{"formula": "bare Mo(110) vs. a-SiO₂ (4.1 OH/nm²)", "case": "initial uptake of HfCl4 after the inhibitor butylphosphonic acid (100 Pa; a full layer wherever it stays), at 10 Pa precursor", "xc": "transition-state theory on optB88-vdW//r2SCAN+rVV10 (no better than guessing on published processes)", "remark": "r2SCAN+rVV10 missed its lab check on sticking probabilities; first steps on ideal surfaces, not a film's selectivity; one patch of a glass that a learned potential made; the slab has a lower form; this approach missed its lab check on selectivity; uptake on Mo(110) is rough; uptake on SiO2 may be too high", "log10 of the ratio of the uptake rate on Mo(110) to that on SiO₂ at 150 °C": -16.8, "log10 of the ratio of the uptake rate on Mo(110) to that on SiO₂ at 250 °C": -14.5}
{"formula": "non-crystalline Ga₂O₃", "case": "O atom (neighbours Ga at 1.84 Å (which has 4 O), Ga at 1.90 Å (5 O), Ga at 1.91 Å (5 O); 3.94 Å from the defect) at an O vacancy holding two H (charge 0; as two H on metals; the missing O was bonded to 3 Ga; nearest metals Ga at 1.7 Å, Ga at 1.9 Å, Ga at 2.1 Å, Ga at 2.9 Å and Ga at 3.2 Å)", "xc": "r2SCAN ΔSCF", "remark": "not checked against measurements; a learned potential made the glass", "O 1s core-level binding energy shift relative to the O average in the defect-free film [eV]": 0.24}